Calculated properties

| formula | space group | case | method | remark | result |
|---|---|---|---|---|---|
| NbNiP | Pnma | (210) surface | PET-MAD, on structures that it relaxed and DFT didn't | on (210), next to Nb and Ni | barrier to splitting adsorbed H2 by a learned potential, which relaxed the structures 0.23 eV; transition-state energy for splitting H2 by a learned potential, which relaxed the structures -0.01 eV; energy of H2's fragments side by side by a learned potential, which relaxed the structures -0.58 eV |
| B₄TaW₃ (1 1 1) surface | Pmm2 | - | PET-MAD, on structures that it relaxed and DFT didn't | on the WB side of (111), next to W | barrier to splitting adsorbed H2 by a learned potential, which relaxed the structures 0.23 eV; transition-state energy for splitting H2 by a learned potential, which relaxed the structures -0.48 eV |